AlH(CH3)2 adsorbed on Al-terminated γ-TiAl(110) precovered with 7.3 I per nm², 1.37 nm² cell by rev-vdW-DF2 (remark: the surface itself rearranges; the layer rearranges into a lower form than its reference; an adsorbed state may be short-lived; the layer has a lower arrangement that the search missed; the search may have missed a lower arrangement of the layer; may include a further rebuilding of the surface) → shortest H-Al distance (adsorbate H, surface Al) 1.74 Å, maximum Al–C bond distance in the adsorbate 1.97 Å, adsorbate Al–H bond length 1.76 Å